{"formula": "Hf₂ZrTiO₈", "sg": "I-42m", "xc": "GGA-PBE", "mh* (harmonic average over directions) [m_e]": 1.661}
{"formula": "Ga₄Te₃S", "sg": "P3m1", "xc": "PBE+D3(BJ)", "mh* (harmonic average over directions) [m_e]": 0.300, "Hill-averaged shear modulus GH [GPa]": 17.61, "E_Hill [GPa]": 44.04, "elastic modulus C11 [GPa]": 76.99, "elastic modulus C12 [GPa]": 20.78}
{"formula": "Cd2Cl3Br", "sg": "P3m1", "xc": "DFT-LDA", "mh* (harmonic average over directions) [m_e]": 1.024, "Hill-averaged shear modulus GH [GPa]": 13.23, "E_Hill [GPa]": 34.60, "elastic modulus C11 [GPa]": 64.40, "elastic modulus C12 [GPa]": 25.49}
{"formula": "Ge3HfO8", "sg": "Immm", "case": "-0.75% uniaxial strain along [010]", "xc": "GLLB-SC", "mh* (harmonic average over directions) [m_e]": 1.820}
{"formula": "Hf₃Si₃N₈", "sg": "R3", "xc": "GGA-PBE", "mh* (harmonic average over directions) [m_e]": 1.978}
{"formula": "hexagonal Na₃Sb", "xc": "PBE+D3(BJ)", "mh* (harmonic average over directions) [m_e]": 0.158}
{"formula": "Ga₂AlPAs₂", "sg": "C2", "xc": "GGA-PBEsol", "mh* (harmonic average over directions) [m_e]": 0.174}
{"formula": "TiSiC₂", "sg": "P3m1", "xc": "GGA-PBEsol", "mh* (harmonic average over directions) [m_e]": 0.338, "Hill-averaged shear modulus GH [GPa]": 77.97, "E_Hill [GPa]": 204.4, "elastic modulus C11 [GPa]": 346.1, "elastic modulus C12 [GPa]": 130.9}
{"formula": "double perovskite Ba₂YNbO₆", "case": "+1.5% biaxial strain in the (001) plane", "xc": "r²SCAN", "remark": "doubtful", "mh* (harmonic average over directions) [m_e]": 1.478}
{"formula": "TiMoN₂O₂", "sg": "C2/m", "xc": "GGA-PBEsol", "remark": "doubtful", "mh* (harmonic average over directions) [m_e]": 1.783}
{"formula": "Al₄AsPSb₂", "sg": "Pm", "xc": "PBE+D3", "mh* (harmonic average over directions) [m_e]": 0.328, "Hill-averaged shear modulus GH [GPa]": 36.59, "E_Hill [GPa]": 91.87, "polycrystalline Poisson's ratio ν (Hill average)": 0.255, "Vickers hardness (empirical model) [GPa]": 5.525}
{"formula": "Cs₂AlGaS₄", "sg": "C2", "case": "+1.2% biaxial strain in the (001) plane", "xc": "r²SCAN", "remark": "doubtful", "mh* (harmonic average over directions) [m_e]": 2.636}
{"formula": "cubic perovskite MgTiO₃", "xc": "GGA-PBEsol", "remark": "doubtful", "mh* (harmonic average over directions) [m_e]": 1.383}
{"formula": "CsRbFCl", "sg": "P4/mmm", "xc": "GGA-PBEsol", "remark": "doubtful", "mh* (harmonic average over directions) [m_e]": 2.714}
{"formula": "Y2Al3BN6", "sg": "P3m1", "xc": "WC", "mh* (harmonic average over directions) [m_e]": 0.907}
{"formula": "Pb₂SbNbO₆", "sg": "Amm2", "xc": "r²SCAN", "mh* (harmonic average over directions) [m_e]": 0.393}
{"formula": "AuCuIn2O4", "sg": "C2/m", "case": "-0.8% uniaxial strain along [100]", "xc": "vdW-DF", "remark": "doubtful", "mh* (harmonic average over directions) [m_e]": 0.953}
{"formula": "InGa₅Al₂N₈", "sg": "I-4m2", "case": "+1% biaxial strain in the (001) plane", "xc": "GLLB-SC", "mh* (harmonic average over directions) [m_e]": 0.524}
{"formula": "MgSn₃O₄", "sg": "P4mm", "xc": "rev-vdW-DF2", "mh* (harmonic average over directions) [m_e]": 0.993}
{"formula": "GeSi₇C₈", "sg": "R3m", "xc": "GGA-PBE", "mh* (harmonic average over directions) [m_e]": 0.614}
{"formula": "HfGeO₄", "sg": "Pmmn", "xc": "GGA-PBE", "remark": "doubtful", "mh* (harmonic average over directions) [m_e]": 3.436}
{"formula": "In₃GaSe₂S₂", "sg": "R3m", "xc": "r2SCAN+D3(BJ)", "mh* (harmonic average over directions) [m_e]": 0.342}
{"formula": "Sn₃S₂Se₄", "sg": "P3m1", "case": "+1.5% uniaxial strain along [1-100], other dimensions held", "xc": "r2SCAN+D3(BJ)", "mh* (harmonic average over directions) [m_e]": 0.653, "energy difference ΔE with respect to the unstrained lattice [meV per atom]": 1.947, "uniaxial stress (tension positive) [GPa]": 1.697}
{"formula": "CsAlH₄", "sg": "Cmc2₁", "xc": "GGA-PBE", "remark": "doubtful", "mh* (harmonic average over directions) [m_e]": 0.921}